[r2SCAN+D3(BJ)] SnPbSi4C3Ge3 (Cm): density of states within about 0.4 eV of the Fermi level = 0.215 states/eV per atom
[PET-OMat-S (machine-learned potential)] Be3Ti (C2/m), neutral beryllium vacancy defect (Vac_Be) (site 2 of 3), beryllium-rich, 36 atoms/cell: formation energy = 1.5 eV
[vdW-DF2] InGaSbAs (R3m), (11-20) surface, t_film = 10.8 Å: electron affinity = 4.2 eV
[vdW-DF-C09] HfTiC (R3m), (11-20) surface, t_film = 4.7 Å: density of states within about 0.2 eV of the Fermi level = 1.022 states/eV per atom
[r2SCAN+SOC] TiWCP (R3m), O substituting for P, 1 in 7: density of states within about 0.4 eV of the Fermi level = 0.430 states/eV per atom
[GGA-PBEsol] RuNi2Si6 (Immm), (001) surface, 17.4 Å film: surface energy = 1.9 J/m²
[GGA-PBE] Si2CGe (R3m), (11-20) surface, t_film = 7.1 Å: surface energy = 1.1 J/m²
[GGA-PBEsol] Li5In4, (0001) surface slab, approximately 9 Å thick, {111} in cubic notation, with zinc replacing the outermost lithium (remark: doubtful): density of states within about 0.2 eV of the Fermi level = 0.312 states/eV per atom
[MEAM (force field)] Ni (Fm-3m), (111) surface, 4.0 Å film: surface energy = 1.6 J/m² [measured: Ni (Fm-3m): mean surface energy 1.73 J/m²]
[PET-MAD-S 1.6 (machine-learned potential)] Si5C (I-4m2), (100) surface, slab thickness 5.3 Å, H-passivated: surface energy relative to the bulk and H2 molecules = -0.155 J/m²
[TPSS] Pb2SeTe (R-3m), (11-20) surface, t_film = 9.0 Å: ionization potential = 4.8 eV
[GGA-PBE] yttrium hafnate (C2/m), neutral oxygen vacancy defect (Vac_O) (4-fold site), relative to the pure elements, supercell of 33 atoms (remark: doubtful: it includes the strain energy of another functional's geometry): formation energy = 6.5 eV
[GGA-PBE] sodium tetrasulfide (I-42d), neutral sodium vacancy defect (Vac_Na) (6-fold site), 24-atom supercell: net spin moment of the cell = 0.924 μB, largest spin moment on one atom = 0.092 μB
[GGA-PBEsol] In5P2As3 (R3m), (11-20) surface, t_film = 6.4 Å: ionization potential = 5.0 eV
[PET-OMat-S (machine-learned potential)] Ta2VC3 (I4/mmm), (110) surface, t_film = 4.4 Å: surface energy = 1.4 J/m²
[revTPSS] MgCd4ZnSe6 (Pm) (remark: doubtful: it includes the strain energy of another functional's geometry): formation energy = -0.7 eV per atom
[GGA-PBE] HfPtSe2Te2, 2D slab (remark: doubtful: the cells may differ in a second way, such as a distortion that only some of them made, so their differences needn't come from the stated change): electron affinity = 4.4 eV
[LDA] NbWS4 (P-6m2), substitutional antimony impurity at the niobium site (Sb_Nb), 1 in every 4 substituted (remark: doubtful: it includes the strain energy of another functional's geometry): substitution energy = 4.9 eV
[GGA-PBEsol] MgCd2ZnCo2O6 (Cm) (remark: doubtful: it includes the strain energy of another functional's geometry): formation energy = -1.2 eV per atom
[GGA-PBEsol] Sn3SiO8 (C2/m), neutral Sn vacancy (site 1 of 2), 36-atom cell: net spin moment of the cell = 3.977 μB, largest spin moment on one atom = 0.662 μB
[PBE+D3(BJ)] Nb2Br5Cl3 (Cm): lattice constant a = 12.15 Å, lattice constant b = 6.955 Å, lattice constant c = 8.618 Å, density = 4.205 g/cm³, mean distance to the nearest neighbour = 2.484 Å, β of the conventional cell = 131.4 °
[LDA] Sn4Se5S3 (Cm) (remark: doubtful): mean electron effective mass = 0.40 electron masses
[GGA-PBEsol] Mn3Ge (P6_3/mmc), (0001) surface, t_film = 6.2 Å (remark: doubtful): surface energy = 1.9 J/m²
[GGA-PBE] Ga3AlP3As (R3m), (11-20) surface, t_film = 5.8 Å (remark: doubtful: it includes the strain energy of another functional's geometry): surface energy = 0.8 J/m²